Computed values

Ag2Ga2SSe3 [C2], +0.8% biaxial strain in the (001) plane / SevenNet-0 (machine-learned potential) / energy relative to the unstrained cell: 0.584 meV/atom / mean in-plane stress, positive in tension: 0.478 GPa
Sc4HfTiIn6 [I4/mmm], +1.5% biaxial strain in the (001) plane / HSE06 (remark: doubtful) / volume: 22.1 Å³ per atom
PbS3Sn [C2/m] / HSEsol / calculated smallest direct gap: 1.248 eV / hole mass (harmonic mean over directions): 0.573 m_e; vs experiment: PbS3Sn (orthorhombic, Pnma): band gap 1.05 eV
AuBaGaSr [R3m] / LDA / density of states within about 0.2 eV of the Fermi level: 0.781 states/eV per atom / mean Fermi velocity: 2.787 10⁵ m/s
Ta4Nb4NiPd3 [I4mm] / PBEsol / bulk modulus: 209 GPa
HfMgO6Y2 [R-3] / PBEsol (remark: without LO-TO splitting) / highest zone-center phonon: 691 cm⁻¹
ordered Ta1.5Nb2.5Pt [Amm2], +3.6% shear strain between [010] and [100] / r2SCAN / mean distance to the nearest neighbour: 2.755 Å / shortest distance from Pt to its first shell of neighbours: 2.737 Å / longest distance from Pt to its first shell of neighbours: 3.056 Å
BaZrO3 [Cmmm] / MACE-MPA-0 (machine-learned potential) / lowest optical phonon at the zone centre (negative if imaginary): 53.21 cm⁻¹
BrIIn2Te2 [Cm] / HSE06+D3 / volume: 39.4 Å³ per atom
Rb2TeS2 [Cmc21], +3% biaxial strain in the (001) plane / PET-OMAD-S+D3(BJ) (machine-learned potential) / volume: 29.5 Å³ per atom
Li2Na2SSe [P4mm] / PET-OMat-S (machine-learned potential) / elastic constant C44: 22.73 GPa / Poisson's ratio (Hill average): 0.215 / longitudinal speed of sound in a polycrystal: 5.014 km/s / transverse speed of sound in a polycrystal: 3.022 km/s / elastic Debye temperature: 372.5 K
Rb2LiSb [F-43m] / DD-RSH-CAM / calculated band gap: 1.49 eV
Co4Mo [I4/m] / MACE-MPA-0 (machine-learned potential) / volume: 11.5 Å³ per atom
KNbS3 [Amm2] / HSEsol / calculated band gap: 0.41 eV
ordered InP0.8Sb0.2 [Imm2] / r2SCAN / electron effective mass: 0.05 electron masses
chalcopyrite zinc tin nitride, -0.5% biaxial strain in the (001) plane / r2SCAN+D3(BJ) / volume: 13.3 Å³ per atom